ωB97M-V//ωB97X-D3(BJ) run on gaseous MeN=CH2, name: N-methylmethanimine finished: change in the cation's energy on relaxing from the neutral's geometry = -0.83 eV
ωB97M-V//ωB97X-D3(BJ) run on gaseous RuMeF3, name: trifluoro(methyl)ruthenium (remark: a ground state's spin is unsure; spin-contaminated; lacks the spin-orbit correction) finished: change in the cation's energy on relaxing from the neutral's geometry (the cation is rearranged) = -0.63 eV
ωB97M-V//ωB97X-D3(BJ) run on gaseous SnCl4(thf), name: tetrachloro(tetrahydrofuran)tin finished: change in the cation's energy on relaxing from the neutral's geometry (the cation is in loosely held pieces) = -1.33 eV, change in the anion's energy on relaxing from the neutral's geometry (the anion is in loosely held pieces) = -1.26 eV
ωB97M-V//ωB97X-D3(BJ) run on gaseous Zn(SiH3)2, name: bis(silyl)zinc finished: change in the cation's energy on relaxing from the neutral's geometry = -0.53 eV